Computed values

Crystal & Space group & Case & Functional & Remark & Result \\
\hline
CdZn2SSe2 & P3m1 & - & r²SCAN+D3(BJ) & - & average ε$_{∞}$ 6.125; isotropically averaged refractive index n(λ → ∞) 2.475 \\
Mg4 Pb4 S7 Se1 & Cm, No. 8 & (100) plane strained biaxially by -1% & WC & - & harmonic average of the effective mass of holes over crystal directions 0.356 m_0 \\
Ca1 O24 P6 Ti4 & R$\bar{3}$, No. 148 & uniaxial [0001] strain of +2.25% & DFT (PBEsol) & - & calculated minimum direct band gap 2.943 eV \\
N2 O1 Ti2 & Cmc2$_{1}$, No. 36 & - & hybrid DFT (HSE06) & - & calculated energy band gap 3.18 eV \\
Hf1 Se1 Si1 & P4/nmm, No. 129 & (001) plane strained biaxially by +2% & DFT (PBEsol) & without LO-TO splitting & highest phonon wavenumber at q = 0 (without LO–TO splitting) 333 cm-1 \\
Ge1 Mg2 N4 Si1 & P2$_{1}$, No. 4 & - & DFT (PBEsol) & - & average volume per atom 11.2 Å^3/atom \\
Re3NbS5Se3 & P3m1 & - & r²SCAN+D3(BJ) & - & mass per unit volume 7.518 g/cm^3; ⟨d$_{NN}$⟩ 2.446 Å; unit-cell parameter a 3.327 Å; cell length c 24.16 Å; mean Re-site bond distance (CN = 6) 2.430 Å \\
Ge2 O8 Si1 Zr1 & Cmm2, No. 35 & - & hybrid DFT (HSE06) & - & calculated minimum direct band gap 4.123 eV \\